Calculated properties

| Compound | Case | Method | Remark | Reaction energy of polarization switching, E_final − E_initial, without dopant rearrangement [meV per formula unit] | Spontaneous polarisation along c, taken as half the switched charge [μC/cm2] |
|---|---|---|---|---|---|
| polar Pca2₁ ZrO2 with cation-site fractions of 3.12% Al and 3.12% Ta | zero external stress, one special quasi-random Zr30AlTaO64 cell, domain-wall-free switching with interchange of the spacer and polar layers | DFT (LDA) | not checked against measurements | -1.8 | 54.1 |
| polar orthorhombic (Pca21) HfO2 with Ce on 12.5% of the cation sites, with the dopants filling adjacent cation planes in turn, normal to the polar phase's c axis | stress-free, Hf28Ce4O64 cell, uniform polarization reversal with the polar and spacer layers swapping roles | DFT-PBEsol | not checked against measurements | 0.0 | 48.6 |